Task: estimate the HSE06+D3 result for ZrSnS4 (Cm).
Answer: calculated band gap 1.13 eV

Task: estimate the r2SCAN+D3(BJ)-ATM result for the (110) surface of MgLa2Zn (Fm-3m) (5.4 Å film).
Answer: calculated band gap 0.00 eV

Task: estimate the HSE06 result for AlRh4 (I4/m).
Answer: calculated band gap 0.00 eV

Task: estimate the LDA result for Fe2NbZrAsP (Pmn21).
Answer: calculated band gap 0.00 eV

Q: What does LDA give for Al2Ag3TlF10 (Pmm2)?
A: The calculated band gap is 1.93 eV.

Task: estimate the SOGGA result for the (110) surface of Sc2AgGa (P4/mmm) (11.7 Å film).
Answer: calculated band gap 0.00 eV

Task: estimate the LDA result for SrGeF6 (R-3m).
Answer: calculated band gap 5.58 eV

Task: estimate the HSE06 result for In2CaGe2 (P-3m1).
Answer: calculated band gap 0.00 eV

Task: estimate the HSE06 result for Zn3Sr (C2/m).
Answer: calculated band gap 0.00 eV

Task: estimate the r2SCAN-L result for the (10-10) surface of HfPtGe (P-62m) (17.4 Å film).
Answer: calculated band gap 0.00 eV

Task: estimate the HSE06 result for the (001) surface of Y2GeSb (Cmcm) (6.1 Å film).
Answer: calculated band gap 0.00 eV

Q: What does PBEsol give for a (010) slab of Ba2CN2Br2 (C2/m) (4.6 Å thick film)?
A: The calculated band gap is 3.21 eV.

Task: estimate the SOGGA result for Zn4PtHf5 (P4/mmm).
Answer: calculated band gap 0.00 eV

Task: estimate the LDA result for the (110) surface of GaNbO4 (Pnc2) (8.5 Å film).
Answer: calculated band gap 3.07 eV

Q: What does HISS+SOC give for a (100) slab of Ti2HfSiO8 (Cmm2) (9.6 Å thick film)?
A: The calculated band gap is 3.53 eV.

Task: estimate the mBJ result for rhombohedral AlBiO3.
Answer: calculated band gap 4.00 eV

Q: What does HISS give for a (100) slab of PtLaGe3 (P2/m) (12.7 Å thick film)?
A: The calculated band gap is 0.00 eV.

Q: What does HSE06 give for a (110) slab of CrMo4W4 (Fmmm) (8.0 Å thick film)?
A: The calculated band gap is 0.00 eV.

Q: What does HSE06 give for ScTaNi4Ga2 (Amm2)?
A: The calculated band gap is 0.00 eV.

Task: estimate the HSE06 result for Ga2Pd2PtRh (Pmc21).
Answer: calculated band gap 0.00 eV

Q: What does HSE06 give for MoYN3 (Ama2)?
A: The calculated band gap is 2.02 eV.

Task: estimate the HISS+SOC result for a 2D sheet of PbCa2Br6 (C2/m) (2-layer-thick film).
Answer: calculated band gap 4.08 eV

Task: estimate the HSE06 result for a (100) slab of Zn5Ag4 (I4/mmm) (8.2 Å thick film).
Answer: calculated band gap 0.00 eV

Task: estimate the HSE06 result for a (010) slab of ordered ZnSe0.2Te0.8 (Cm) (8.5 Å thick film).
Answer: calculated band gap 2.75 eV